* ScRh4CuGa2 (space group P4/mmm): DFT-r2SCAN 4s-projected electron count per Ga site in the occupied bands 1.2, occupied Ga 4s band centre relative to EF -7.08 eV, 4p-projected electron count per Ga site in the occupied bands 2.2, occupied Ga 4p band centre relative to EF -3.57 eV
* SrCo2P2N (space group I4/mmm): DFT-r2SCAN 3d-projected electron count per Co site in the occupied bands 8.0, occupied Co 3d band centre relative to EF -2.39 eV, 3p-projected electron count per P site in the occupied bands 3.3, occupied P 3p band centre relative to EF -5.63 eV, 2p-projected electron count per N site in the occupied bands 4.0, occupied N 2p band centre relative to EF -4.99 eV
* Y3Ni7Ge4 (space group C2/m): DFT-r2SCAN 4p-projected electron count per Ge site in the occupied bands 3.2, occupied Ge 4p band centre relative to EF -3.48 eV
* K2BiScSe4 (space group P2/m): r²SCAN+rVV10 3p-projected electron count per K site in the occupied bands 6.0, mean energy of the filled potassium 3p states measured from the valence band edge -13.58 eV, 6s-projected electron count per Bi site in the occupied bands 2.0, mean energy of the filled bismuth 6s states measured from the valence band edge -9.90 eV, 6p-projected electron count per Bi site in the occupied bands 2.3, 3d-projected electron count per Sc site in the occupied bands 1.5
* Tl2SrNpS4 (space group P2/m): r²SCAN+rVV10 6s-projected electron count per Tl site in the occupied bands 1.9, mean energy of the filled thallium 6s states measured from the valence band edge -4.48 eV, 6p-projected electron count per Tl site in the occupied bands 0.9, 6d-projected electron count per Np site in the occupied bands 2.3, 5f-projected electron count per Np site in the occupied bands 3.9, mean energy of the filled neptunium 5f states measured from the valence band edge -1.12 eV
* W3BC (space group Cmcm): DFT-r2SCAN 5d-projected electron count per W site in the occupied bands 4.9, occupied W 5d band centre relative to EF -4.02 eV, 2p-projected electron count per B site in the occupied bands 2.6, occupied B 2p band centre relative to EF -4.72 eV, 2p-projected electron count per C site in the occupied bands 3.3, occupied C 2p band centre relative to EF -5.93 eV
* KTl2BiI6 (space group R3): r²SCAN+rVV10 3p-projected electron count per K site in the occupied bands 6.0, mean energy of the filled potassium 3p states measured from the valence band edge -13.03 eV, 6s-projected electron count per Tl site in the occupied bands 2.0, mean energy of the filled thallium 6s states measured from the valence band edge -3.79 eV, 6p-projected electron count per Tl site in the occupied bands 0.9, 6s-projected electron count per Bi site in the occupied bands 2.0
* Mn4RhS8 (space group C2/m): DFT-r2SCAN 3d-projected electron count per Mn site in the occupied bands 5.3, occupied Mn 3d band centre relative to EF -3.57 eV, 4d-projected electron count per Rh site in the occupied bands 7.8, occupied Rh 4d band centre relative to EF -3.15 eV, 3p-projected electron count per S site in the occupied bands 4.6, occupied S 3p band centre relative to EF -3.76 eV
* La4CuGe8 (space group Pmm2): DFT-r2SCAN 5d-projected electron count per La site in the occupied bands 2.2, occupied La 5d band centre relative to EF -2.26 eV, 4f-projected electron count per La site in the occupied bands 0.2, occupied La 4f band centre relative to EF -1.53 eV, 3d-projected electron count per Cu site in the occupied bands 9.6, occupied Cu 3d band centre relative to EF -3.66 eV
* TeO2 (space group Ima2): DFT-r2SCAN 5s-projected electron count per Te site in the occupied bands 1.4, mean energy of the filled tellurium 5s states measured from the valence band edge -8.40 eV, 5p-projected electron count per Te site in the occupied bands 1.9, mean energy of the filled tellurium 5p states measured from the valence band edge -4.68 eV, 2p-projected electron count per O site in the occupied bands 5.0, mean energy of the filled oxygen 2p states measured from the valence band edge -3.06 eV
* SrIn4Ga2 (space group Cmmm): DFT-r2SCAN 4p-projected electron count per Ga site in the occupied bands 2.4, occupied Ga 4p band centre relative to EF -3.09 eV
* PtCu4Zn4 (space group I4/mmm): DFT-r2SCAN 5d-projected electron count per Pt site in the occupied bands 9.4, occupied Pt 5d band centre relative to EF -3.63 eV, 3d-projected electron count per Cu site in the occupied bands 9.8, occupied Cu 3d band centre relative to EF -3.21 eV, 3d-projected electron count per Zn site in the occupied bands 10, occupied Zn 3d band centre relative to EF -7.81 eV
* YCuW2O8 (space group P2/c): DFT-r2SCAN 4d-projected electron count per Y site in the occupied bands 1.1, mean energy of the filled yttrium 4d states measured from the valence band edge -5.73 eV, 3d-projected electron count per Cu site in the occupied bands 9.7, mean energy of the filled copper 3d states measured from the valence band edge -0.79 eV, 5d-projected electron count per W site in the occupied bands 3.1, mean energy of the filled tungsten 5d states measured from the valence band edge -6.64 eV
* La6C2NS3 (space group C2/m): DFT-r2SCAN 2p-projected electron count per N site in the occupied bands 4.0, occupied N 2p band centre relative to EF -2.38 eV, 3p-projected electron count per S site in the occupied bands 4.6, occupied S 3p band centre relative to EF -3.92 eV
* Sr2BiZnO5 (space group Cmc21): DFT-r2SCAN 2p-projected electron count per O site in the occupied bands 5.2, occupied O 2p band centre relative to EF -3.00 eV
* Sb8Te9 (space group R-3m): r²SCAN+rVV10 5p-projected electron count per Te site in the occupied bands 4.2, occupied Te 5p band centre relative to EF -3.21 eV
* Sr2PdBr (space group P21/m): r²SCAN+rVV10 4d-projected electron count per Pd site in the occupied bands 9.7, occupied Pd 4d band centre relative to EF -2.99 eV, 4p-projected electron count per Br site in the occupied bands 5.8, occupied Br 4p band centre relative to EF -6.06 eV
* BiRhO3 (space group Cmcm): DFT-r2SCAN 2p-projected electron count per O site in the occupied bands 4.9, mean energy of the filled oxygen 2p states measured from the valence band edge -4.41 eV
* Y3Rh2Si3 (space group Cmcm): DFT-r2SCAN 4d-projected electron count per Y site in the occupied bands 2.1, occupied Y 4d band centre relative to EF -2.48 eV, 4d-projected electron count per Rh site in the occupied bands 8.4, occupied Rh 4d band centre relative to EF -2.97 eV, 3p-projected electron count per Si site in the occupied bands 2.9, occupied Si 3p band centre relative to EF -3.00 eV
* K3RaI4 (space group P63/mmc): r²SCAN+rVV10 3p-projected electron count per K site in the occupied bands 6.0, occupied K 3p band centre relative to EF -16.56 eV, 5p-projected electron count per I site in the occupied bands 5.7, occupied I 5p band centre relative to EF -5.01 eV
* CaPd2Ga3 (space group P6/mmm): DFT-r2SCAN 4d-projected electron count per Pd site in the occupied bands 9.3, occupied Pd 4d band centre relative to EF -3.77 eV, 4s-projected electron count per Ga site in the occupied bands 1.1, occupied Ga 4s band centre relative to EF -7.08 eV, 4p-projected electron count per Ga site in the occupied bands 2.3, occupied Ga 4p band centre relative to EF -3.46 eV
* Ba11Sr3 (space group Immm): DFT-r2SCAN 5p-projected electron count per Ba site in the occupied bands 6.0, occupied Ba 5p band centre relative to EF -14.74 eV
* AgPd(SO4)2 (space group C2/m): DFT-r2SCAN 2p-projected electron count per O site in the occupied bands 4.8, mean energy of the filled oxygen 2p states measured from the valence band edge -4.20 eV
* Nb2RhGa3 (space group P63/mmc): DFT-r2SCAN 4d-projected electron count per Nb site in the occupied bands 4.2, occupied Nb 4d band centre relative to EF -1.88 eV, 4d-projected electron count per Rh site in the occupied bands 8.3, occupied Rh 4d band centre relative to EF -2.96 eV, 4s-projected electron count per Ga site in the occupied bands 0.9, occupied Ga 4s band centre relative to EF -7.57 eV
* SrYGa3O7 (space group Cmm2): DFT-r2SCAN 2p-projected electron count per O site in the occupied bands 5.0, mean energy of the filled oxygen 2p states measured from the valence band edge -1.69 eV
* CaOsBr6 (space group C2/m): r²SCAN+rVV10 5d-projected electron count per Os site in the occupied bands 6.3, mean energy of the filled osmium 5d states measured from the valence band edge -3.30 eV, 4p-projected electron count per Br site in the occupied bands 5.4, mean energy of the filled bromine 4p states measured from the valence band edge -2.66 eV
* Ca2Ir3PdSn4 (space group P-4m2): DFT-r2SCAN 5p-projected electron count per Sn site in the occupied bands 2.9, occupied Sn 5p band centre relative to EF -3.53 eV
* Sr2Zn4AlGe3 (space group P-4m2): DFT-r2SCAN 4p-projected electron count per Ge site in the occupied bands 3.9, occupied Ge 4p band centre relative to EF -2.89 eV
* YbMnSi2O7 (space group C2): r²SCAN+U 3p-projected electron count per Si site in the occupied bands 0.9, occupied Si 3p band centre relative to EF -5.34 eV, 2p-projected electron count per O site in the occupied bands 5.1, occupied O 2p band centre relative to EF -3.70 eV
* Sc4CTe2Se (space group P2/m): DFT-r2SCAN 3d-projected electron count per Sc site in the occupied bands 1.9, occupied Sc 3d band centre relative to EF -2.83 eV, 2p-projected electron count per C site in the occupied bands 3.5, occupied C 2p band centre relative to EF -2.61 eV, 5s-projected electron count per Te site in the occupied bands 1.7, occupied Te 5s band centre relative to EF -11.99 eV
* Sr2YBiO6 (space group R-3): DFT-r2SCAN 2p-projected electron count per O site in the occupied bands 5.1, mean energy of the filled oxygen 2p states measured from the valence band edge -1.29 eV
* Y3NiPd2 (space group P21/m): DFT-r2SCAN 4d-projected electron count per Y site in the occupied bands 2.0, occupied Y 4d band centre relative to EF -2.11 eV, 3d-projected electron count per Ni site in the occupied bands 8.9, occupied Ni 3d band centre relative to EF -1.57 eV, 4d-projected electron count per Pd site in the occupied bands 9.3, occupied Pd 4d band centre relative to EF -3.54 eV